Simulation summary

We ran HSE06 on r2SCAN+rVV10 geometries on a slab model of the orthorhombic Pca21 ZrO₂ (001) surface (free-standing, 7 cation layers) (uncapped clean surfaces, c-axis polar, sides named for the polarization inherited from the bulk on cutting) (remark: not checked against measurements) and found that its ΔE_bulk of the parent phase relative to the m-phase (P21/c) is 62.7 meV per cation.

We ran r2SCAN+rVV10 on a free-standing (011) film of 16 cation layers cut from polar orthorhombic (Pca21) HfO2 (polar axis c, bare, faces named by its polarization as cut) (remark: not checked against measurements) and found that its ΔE_bulk of the parent phase relative to the m-phase (P21/c) is 44.8 meV per cation.

We ran HSE06 on r2SCAN+rVV10 geometries on a vacuum-separated Hf₀.₅Zr₀.₅O₂ (110) slab containing 3 cation planes and constructed from the tetragonal structure (space group P42/nmc) (Miller indices referred to a 3.6 × 3.6 × 5.2 Å cell, alternating Hf and Zr planes, clean surface) (remark: not checked against measurements) and found that its ΔE_bulk of the parent phase relative to the m-phase (P21/c) is 124.8 meV per cation.